HfZrO4 [Pc], Pt on Hf's site, polar orthorhombic phase, Hf and Zr in alternate (001) planes, charge -3, spin 1/2, about C1 symmetry, nucleus: Zr with 7 O at 2.02 to 2.33 Å and 1 Pt at 2.77 Å, 2.77 Å from the atom with the most spin; DD-PBE0 on HSE06 geometries (remark: hardly checked against measurements for such a metal; this charge is never the stable one; the isotropic part is numerically unsure by about 3 MHz; the isotropic part lacks core polarization); isotropic ⁹¹Zr hyperfine coupling a 2.96 MHz
the reaction SiH3Cl* → SiH2Cl* + H* on Co/Si-terminated CoSi(100) precovered with 0.6 iPr-dad per nm², 1.56 nm² cell, iPr-dad: 1,4-diisopropyl-1,4-diazabutadiene; r2SCAN+rVV10//rev-vdW-DF2 (remark: not checked against measurements; it may split as it lands; the slab's lower magnetic state isn't used); reaction energy (each species adsorbed separately) -0.44 eV
IrO2 [P42/mnm], Sc on Ir's site; r²SCAN (remark: not checked against measurements); solution energy (against bulk Sc and bulk Ir) -6.73 eV
In-Ga-O in the amorphous phase (In:Ga at. ratio 1:2), Ga atom (bonded to 4 O; 3.87 Å from the defect) at interstitial H (charge -1; as a hydroxyl; nearest metals Ga at 2.4 Å, In at 2.8 Å, Ga at 2.9 Å, Ga at 3.1 Å and Ga at 3.4 Å); r²SCAN (remark: not checked against measurements; a learned potential made the glass; metals trap two of the electrons, and in HSE06 such forms are almost never as stable as charge +1; without the cell's charged background, about 0.2 eV higher per unit of positive charge; with the core hole its sign may differ); initial-state Ga 1s binding-energy shift (relative to its element's mean in the defect-free film) 0.29 eV; initial-state Ga 1s binding-energy shift (relative to the same atom without the defect) 0.14 eV
wurtzite Zn₀.₆₇Mg₀.₃₃O with substitutional Na on 8.33% of cations, charge-compensated by O vacancies on 4.17% of the O sublattice, unstressed, disorder represented by a single Zn₂₈Mg₁₆Na₄O₄₆ quasirandom cell; r²SCAN (remark: not checked against measurements); static permittivity perpendicular to c (at fixed strain) 7.32; static permittivity along c (at fixed strain) 8.25
reaction AlH3(N(CH3)3)* → AlH2(N(CH3)3)* + H* on Al/Co-terminated CoAl(110) precovered with 3.3 PF3 per nm², supercell area of 0.91 nm²; harmonic transition-state theory on rev-vdW-DF2 (remark: this method missed its lab check on clean surfaces' barriers; may be too fast, as any rise to the separated fragments isn't counted); log10 of the forward rate constant in s⁻¹ (200 °C) 13.0; log10 of the forward rate constant in s⁻¹ (300 °C) 13.1; log10 of the forward rate constant in s⁻¹ (400 °C) 13.1; log10 of the reaction probability per collision from the gas (300 °C, if the layer doesn't block it) 0.0
In-Zn-O in the amorphous phase (In:Zn at. ratio 1:5), O atom (bonded to 1 In and 3 Zn; 3.14 Å from the defect) at an O vacancy holding two H (charge 0; as two H on metals; the missing O was bonded to 2 In and 2 Zn; nearest metals Zn at 2.1 Å, Zn at 2.1 Å, In at 2.2 Å, In at 2.8 Å and Zn at 3.2 Å); r²SCAN (remark: not checked against measurements; a learned potential made the glass; with the core hole its sign may differ); initial-state O 1s binding-energy shift (relative to its element's mean in the defect-free film) -0.20 eV; initial-state O 1s binding-energy shift (relative to the same atom without the defect) -0.17 eV
β-Si₃N₄(101̄0) with 4.5 NH₂ and 4.5 NH per nm² and atomic N adsorbed, adsorbate density 0.76 nm^-2; r2SCAN+rVV10 (remark: at best metastable, as a reacted form is lower in r2SCAN+rVV10; a bond of the surface opens); shortest bond from adsorbate N to surface Si 1.73 Å; shortest bond from adsorbate N to surface N 1.37 Å